1. hexagonal boron nitride, B_N-B_N associate, at the measured lattice, charge -1, spin 1/2, about Cs symmetry, nucleus: N with 3 B at 1.38 to 1.43 Å, 2.53 Å from the atom with the most spin: r²SCAN on HSE06 geometries (remark: in a test radical the isotropic part was over 25% off the all-electron value) ¹⁴N isotropic hyperfine coupling constant -1.19 MHz, nitrogen-14 anisotropic hyperfine parameter (A∥ − a)/2 -0.33 MHz